First-principles data

BaNbO6SrTi (F-43m, No. 216) / r2SCAN / formation energy from the elements: -3.29 eV per atom